Calculated properties

[r2SCAN+SOC] AlNiPt2 (space group P4/mmm, No. 123): density of electronic states g(E) within roughly 0.4 eV on either side of the Fermi level = 0.550 states/eV per atom, largest single-site spin moment (m_max) = 0.625 Bohr magnetons, maximum absolute local orbital moment = 0.021 Bohr magnetons